- YScMn2O6 (space group #164): PBE D(E) averaged from about 0.2 eV below to about 0.2 eV above EF 0.127 states/eV per atom, spin polarization ratio near the Fermi energy 1.08 %, highest spin moment of any atom 3.516 μ_B